crystal, symmetry, theory, remark, result, measured
YSi2NbO8, I-4m2, LDA, -, harmonic mean of the directional hole effective masses 2.353 m₀, -
In2SrBa2P4, C2/m, SOGGA, doubtful: the gap is so narrow that the bands may be inverted, harmonic mean of the directional hole effective masses 0.562 m₀, -
Sc3In2N5, R3m, r2SCAN, -, harmonic mean of the directional hole effective masses 0.789 m₀, -
GaLaSe2, Pmn21, optB88-vdW, -, harmonic mean of the directional hole effective masses 0.332 m₀, -
AlGa3In4P8, P-4m2, PBEsol, -, harmonic mean of the directional hole effective masses 0.186 m₀; shear modulus (VRH average) 39.75 GPa; VRH-averaged elastic modulus E 101.4 GPa; stiffness matrix element C11 136.1 GPa; stiffness matrix element C12 31.81 GPa, -
Al3GaSc2N6, P3m1, N12, -, harmonic mean of the directional hole effective masses 0.672 m₀, -
CaLi2SiSe4, I-4, PBEsol, doubtful, harmonic mean of the directional hole effective masses 1.959 m₀, -
Zn6Te5Se, Cm, PBEsol, -, harmonic mean of the directional hole effective masses 0.207 m₀; shear modulus (VRH average) 24.37 GPa; VRH-averaged elastic modulus E 63.20 GPa; highest zone-center phonon frequency of the computed cell 208.7 cm⁻¹; Voigt-Reuss-Hill Poisson ratio ν_VRH 0.297; longitudinal wave velocity of the polycrystalline aggregate 3.848 km s⁻¹, -
SnGeS4, P21, r²SCAN+SOC, -, harmonic mean of the directional hole effective masses 1.641 m₀; enthalpy of mixing ΔH_mix from the P21 end members SnS2 and GeS2 -16.32 meV atom⁻¹, -
ScBa2O3Cl, P4/nmm, PBEsol, -, harmonic mean of the directional hole effective masses 2.407 m₀; shear modulus (VRH average) 38.86 GPa; VRH-averaged elastic modulus E 99.01 GPa; stiffness matrix element C11 141.8 GPa; stiffness matrix element C12 66.57 GPa, -
Ga4AlN5, I-4, PBEsol, -, harmonic mean of the directional hole effective masses 0.428 m₀; shear modulus (VRH average) 107.9 GPa; VRH-averaged elastic modulus E 272.4 GPa; stiffness matrix element C11 307.6 GPa; stiffness matrix element C12 115.6 GPa, -
cadmium gallium oxide (CdGa2O4), P-42m, r²SCAN+D4, doubtful, harmonic mean of the directional hole effective masses 0.846 m₀, -
CuLi2KO2, I4/mmm, r2SCAN, doubtful, harmonic mean of the directional hole effective masses 2.339 m₀, -
AlGaBaS4, P4/nbm, LDA, -, harmonic mean of the directional hole effective masses 0.708 m₀, -
LiKSO4, I-4, HSE06, doubtful, harmonic mean of the directional hole effective masses 6.510 m₀, -
Bi2STeF2, P3m1, LDA, -, harmonic mean of the directional hole effective masses 0.560 m₀, -
AlLaSb2S6, R3m, SCAN, -, harmonic mean of the directional hole effective masses 2.102 m₀, -
Cs2Hg3Pb2S8, P-1, PBEsol, -, harmonic mean of the directional hole effective masses 1.035 m₀; shear modulus (VRH average) 7.69 GPa; VRH-averaged elastic modulus E 20.03 GPa; Voigt-Reuss-Hill Poisson ratio ν_VRH 0.302; longitudinal wave velocity of the polycrystalline aggregate 2.160 km s⁻¹, -
Al3NPAs, Imm2, r²SCAN-L, doubtful, harmonic mean of the directional hole effective masses 0.383 m₀, -
SrLiP, P4/nmm, GAM, doubtful, harmonic mean of the directional hole effective masses 0.371 m₀, -
HfTi2SnC4, P3m1, r2SCAN, doubtful, harmonic mean of the directional hole effective masses 0.797 m₀, -
Ti2HfBa3O9, P-3m1, PBEsol, doubtful, harmonic mean of the directional hole effective masses 1.170 m₀, -
PbZrCaO5, P-1, PBEsol, -, harmonic mean of the directional hole effective masses 2.256 m₀; shear modulus (VRH average) 45.73 GPa; VRH-averaged elastic modulus E 122.8 GPa; highest zone-center phonon frequency of the computed cell 685.9 cm⁻¹; Voigt-Reuss-Hill Poisson ratio ν_VRH 0.342; longitudinal wave velocity of the polycrystalline aggregate 5.549 km s⁻¹, -
LuSbO4, P2/c, MGGAC, doubtful, harmonic mean of the directional hole effective masses 1.764 m₀, -
Ca3STe2, I4/mmm, PBEsol+D3, -, harmonic mean of the directional hole effective masses 0.332 m₀, -
Cd2ICl3, Cm, r2SCAN, -, harmonic mean of the directional hole effective masses 0.708 m₀, -
In2Ga2Te5Se, Cm, PBEsol+D3(BJ), doubtful, harmonic mean of the directional hole effective masses 0.542 m₀, -
barium yttrium oxide (BaY2O4), Fd-3m, PBEsol, -, harmonic mean of the directional hole effective masses 1.375 m₀; shear modulus (VRH average) 33.84 GPa; VRH-averaged elastic modulus E 92.29 GPa; stiffness matrix element C11 139.7 GPa; stiffness matrix element C12 99.30 GPa, "BaY2O4 (orthorhombic, Pnma): Young's modulus 108 GPa"
SrSiSO6, P312, PBEsol+D3(BJ), doubtful, harmonic mean of the directional hole effective masses 5.852 m₀, -
SnBaNa2O4, I-42m, LDA, -, harmonic mean of the directional hole effective masses 1.436 m₀, -
W2InLuO8, P-3m1, MGGAC, doubtful, harmonic mean of the directional hole effective masses 5.176 m₀, -
Zr2HfS2Se4, P3m1, GLLB-SC, -, harmonic mean of the directional hole effective masses 0.327 m₀, -